- cesium rubidium potassium chloride Cs3Rb4KCl8 in R-3m, rhombohedral: r2SCAN+rVV10 E_f -2.28 eV atom⁻¹
- MoFe3 in P4/mmm: r²SCAN E_f 0.10 eV atom⁻¹
- La-Pt compound La3Pt5 in C2/m, monoclinic: r²SCAN E_f -1.10 eV atom⁻¹
- K2HoPuO6 in Fm-3m: r²SCAN E_f -2.75 eV atom⁻¹